DFT results

Q: What does DFT (r2SCAN) give for Au2AgCa2 (P4/mbm, #127)?
A: The plasma frequency ωp is 4.39 eV, the Fermi-surface rms average of vF is 7.34 ×10⁵ m/s, the ρλ is 20.1 ×10⁻¹⁶ Ω m², the plasma frequency along the direction where it is lowest is 4.21 eV, the ωp,max is 4.73 eV and the ρ0λ along the best axis is 17.8 ×10⁻¹⁶ Ω m².

Task: estimate the DFT (r2SCAN) result for Pt8FeV2 (C2/m, #12).
Answer: plasma frequency ωp 3.22 eV, Fermi-surface rms average of vF 2.70 ×10⁵ m/s, ρλ 14.3 ×10⁻¹⁶ Ω m², plasma frequency along the direction where it is lowest 2.69 eV, ωp,max 3.59 eV and ρ0λ along the best axis 11.4 ×10⁻¹⁶ Ω m²

Q: What does DFT (r2SCAN) give for Ir5Zr4Ca (P4/mmm, #123)?
A: The plasma frequency ωp is 4.64 eV, the Fermi-surface rms average of vF is 4.98 ×10⁵ m/s, the ρλ is 11.9 ×10⁻¹⁶ Ω m², the plasma frequency along the direction where it is lowest is 4.18 eV, the ωp,max is 4.86 eV and the ρ0λ along the best axis is 10.5 ×10⁻¹⁶ Ω m².

Task: estimate the DFT (r2SCAN) result for CrHfC (P-62m, #189).
Answer: plasma frequency ωp 2.36 eV, Fermi-surface rms average of vF 3.02 ×10⁵ m/s, ρλ 28.8 ×10⁻¹⁶ Ω m², plasma frequency along the direction where it is lowest 1.67 eV, ωp,max 3.33 eV and ρ0λ along the best axis 14.0 ×10⁻¹⁶ Ω m²

Task: estimate the DFT (r2SCAN) result for Bi2Au6Ca (P3m1, #156).
Answer: plasma frequency ωp 2.27 eV, Fermi-surface rms average of vF 3.72 ×10⁵ m/s, ρλ 38.4 ×10⁻¹⁶ Ω m², plasma frequency along the direction where it is lowest 1.75 eV, ωp,max 2.48 eV and ρ0λ along the best axis 32.8 ×10⁻¹⁶ Ω m²

Q: What does DFT (r2SCAN) give for YCo2GeSi (I4mm)?
A: The plasma frequency ωp is 3.97 eV, the Fermi-surface rms average of vF is 4.55 ×10⁵ m/s, the ρλ is 15.2 ×10⁻¹⁶ Ω m², the plasma frequency along the direction where it is lowest is 3.32 eV, the ωp,max is 5.03 eV and the ρ0λ along the best axis is 10.7 ×10⁻¹⁶ Ω m².

Q: What does DFT (r2SCAN) give for Al3Pd4La2Ge (P-4m2, #115)?
A: The plasma frequency ωp is 4.06 eV, the Fermi-surface rms average of vF is 4.45 ×10⁵ m/s, the ρλ is 14.3 ×10⁻¹⁶ Ω m², the plasma frequency along the direction where it is lowest is 2.78 eV, the ωp,max is 4.56 eV and the ρ0λ along the best axis is 11.1 ×10⁻¹⁶ Ω m².

Q: What does DFT (r2SCAN) give for Ir4RhSc5 (P4/mmm, #123)?
A: The plasma frequency ωp is 3.25 eV, the Fermi-surface rms average of vF is 5.81 ×10⁵ m/s, the ρλ is 31.0 ×10⁻¹⁶ Ω m², the plasma frequency along the direction where it is lowest is 3.05 eV, the ωp,max is 3.63 eV and the ρ0λ along the best axis is 24.7 ×10⁻¹⁶ Ω m².

Task: estimate the DFT (r2SCAN) result for CuNi8Zr3 (R3m, #160).
Answer: plasma frequency ωp 2.29 eV, Fermi-surface rms average of vF 1.88 ×10⁵ m/s, ρλ 19.3 ×10⁻¹⁶ Ω m², plasma frequency along the direction where it is lowest 1.65 eV, ωp,max 2.55 eV and ρ0λ along the best axis 15.8 ×10⁻¹⁶ Ω m²

Q: What does DFT (r2SCAN) give for NiPuC2 (Amm2, #38)?
A: The plasma frequency ωp is 0.95 eV, the Fermi-surface rms average of vF is 1.09 ×10⁵ m/s, the ρλ is 65.7 ×10⁻¹⁶ Ω m², the plasma frequency along the direction where it is lowest is 0.78 eV, the ωp,max is 1.03 eV and the ρ0λ along the best axis is 58.6 ×10⁻¹⁶ Ω m².

Task: estimate the DFT (r2SCAN) result for CuMnHf4 (P4/mmm, #123).
Answer: plasma frequency ωp 3.44 eV, Fermi-surface rms average of vF 3.63 ×10⁵ m/s, ρλ 16.3 ×10⁻¹⁶ Ω m², plasma frequency along the direction where it is lowest 2.40 eV, ωp,max 3.86 eV and ρ0λ along the best axis 12.8 ×10⁻¹⁶ Ω m²

Task: estimate the r2SCAN+rVV10 result for Ba2BSe4 (P21/m, #11).
Answer: plasma frequency ωp 2.89 eV, Fermi-surface rms average of vF 10.1 ×10⁵ m/s, ρλ 59.6 ×10⁻¹⁶ Ω m², plasma frequency along the direction where it is lowest 0.17 eV, ωp,max 4.99 eV and ρ0λ along the best axis 19.9 ×10⁻¹⁶ Ω m²

Task: estimate the DFT (r2SCAN) result for In3Hf12Mg (P4/mmm, #123).
Answer: plasma frequency ωp 2.60 eV, Fermi-surface rms average of vF 2.62 ×10⁵ m/s, ρλ 20.8 ×10⁻¹⁶ Ω m², plasma frequency along the direction where it is lowest 2.50 eV, ωp,max 2.79 eV and ρ0λ along the best axis 19.4 ×10⁻¹⁶ Ω m²

Task: estimate the DFT (r2SCAN) result for Zn12Cu5La2 (R-3m, #166).
Answer: plasma frequency ωp 4.12 eV, Fermi-surface rms average of vF 5.05 ×10⁵ m/s, ρλ 16.0 ×10⁻¹⁶ Ω m², plasma frequency along the direction where it is lowest 3.82 eV, ωp,max 4.65 eV and ρ0λ along the best axis 13.0 ×10⁻¹⁶ Ω m²

Task: estimate the DFT (r2SCAN) result for AlGa5Ru6 (Cmmm, #65).
Answer: plasma frequency ωp 6.62 eV, Fermi-surface rms average of vF 5.13 ×10⁵ m/s, ρλ 6.62 ×10⁻¹⁶ Ω m², plasma frequency along the direction where it is lowest 6.35 eV, ωp,max 6.78 eV and ρ0λ along the best axis 6.21 ×10⁻¹⁶ Ω m²

Q: What does DFT (r2SCAN) give for Rh2Sr2Si (C2/c, #15)?
A: The plasma frequency ωp is 2.56 eV, the Fermi-surface rms average of vF is 3.26 ×10⁵ m/s, the ρλ is 27.2 ×10⁻¹⁶ Ω m², the plasma frequency along the direction where it is lowest is 1.55 eV, the ωp,max is 3.64 eV and the ρ0λ along the best axis is 14.9 ×10⁻¹⁶ Ω m².